Computed values

When a nanosheet of orthorhombic MnFePBr (Pmm2) (1-layer) is calculated with rVV10, the cleaving energy is 0.5 J m-2. We ran DFT-LDA on a nanosheet of rhombohedral ordered In0.5Ga0.5O (R3m) (3L) and found that its cleaving energy is 0.5 J m-2. When a nanosheet of orthorhombic GeAsSe (Pnna) (3L) is calculated with PBE+D3(BJ), the cleaving energy is 0.4 J m-2. We ran r²SCAN+D3(BJ) on a sheet of Sn2S3Se (Cm) (2 layers) and found that its cleaving energy is 0.3 J m-2. When a nanosheet of monoclinic SnGeBi4Te8 (C2/m) (2L) is calculated with rev-vdW-DF2, the cleaving energy is 0.3 J m-2. We ran PET-MAD-S 1.6+D3(BJ) (machine-learned potential) on a nanosheet of monoclinic ordered SnS1.75Se0.25 (Pm) (2L) and found that its cleaving energy is 0.3 J m-2. We ran DFT-LDA on a nanosheet of trigonal ZrSeTe (P3m1) (3L) and found that its cleaving energy is 0.3 J m-2. We ran PET-MAD-S 1.6+D3(BJ) (machine-learned potential) on a nanosheet of trigonal SnGe2S3Se3 (P31m) (3L) and found that its cleaving energy is 0.3 J m-2. We ran PBE+D3(BJ) on a nanosheet of rhombohedral WSSe (R3m) (3L) and found that its cleaving energy is 0.7 J m-2. We ran PET-OMat-S+D3(BJ) (machine-learned potential) on a nanosheet of triclinic Re3Te2Se2Br (P-1) (2L) and found that its cleaving energy is 0.4 J m-2. When a sheet of BN (P-6m2) (3 layers) is calculated with rVV10, the cleaving energy is 0.5 J m-2. We ran PBE+D3(BJ) on a nanosheet of orthorhombic VOClBr (Imm2) (1-layer) and found that its cleaving energy is 0.3 J m-2. We ran PBE+D3(BJ) on a nanosheet of monoclinic Ga2Te2ClI (P2/m) (3L) and found that its cleaving energy is 0.3 J m-2. When a nanosheet of rhombohedral carbon (R-3m) (4L) is calculated with rVV10, the cleaving energy is 0.4 J m-2. When a nanosheet of monoclinic In3Se2S (Cm) (1-layer) is calculated with PBE+D3(BJ), the cleaving energy is 0.3 J m-2. We ran PBE+D3(BJ) on a nanosheet of monoclinic ordered In0.5Ga0.5Se (Cm) (1-layer) and found that its cleaving energy is 0.3 J m-2. When a nanosheet of monoclinic InGa2Se2S (Cm) (2L) is calculated with PBE+D3(BJ), the cleaving energy is 0.3 J m-2. We ran r²SCAN+D3(BJ) on a nanosheet of tetragonal gold monobromide (P4_2/ncm) (1-layer) and found that its cleaving energy is 0.3 J m-2. We ran r²SCAN+rVV10 on a nanosheet of rhombohedral SnHfO3 (R-3) (1-layer) and found that its cleaving energy is 0.2 J m-2. We ran PET-MAD-S 1.6+D3(BJ) (machine-learned potential) on a sheet of AlIn3Se4 (P1) (4 layers) and found that its cleaving energy is 0.4 J m-2. We ran SevenNet-0+D3(BJ) (machine-learned potential) on a nanosheet of monoclinic Sn7ZnO8 (Cm) (2L) and found that its cleaving energy is 0.4 J m-2. When a nanosheet of tetragonal ordered AlSb0.5As0.5 (P4mm) (1-layer) is calculated with PBE+D3(BJ), the cleaving energy is 0.4 J m-2. We ran DFT-LDA on a nanosheet of tetragonal SnCuO2 (P4mm) (2L) and found that its cleaving energy is 0.5 J m-2. When a sheet of MnSSe (P2/m) (2 layers) is calculated with DFT-LDA, the cleaving energy is 0.4 J m-2.